Calculated properties

At the rev-vdW-DF2 level, breakdown of Hf(NH)F3 already adsorbed on Hf/N-terminated HfN(100) into HfF3* and NH* shows a d_TS(Hf-N), breaking bond of 3.56 Å, a magnitude of the TS imaginary frequency with the slab atoms held fixed of 215 cm^-1, a q_ads(TS), net Bader charge of -1.48 e and a ΔZPE‡ (forward) of -0.04 eV.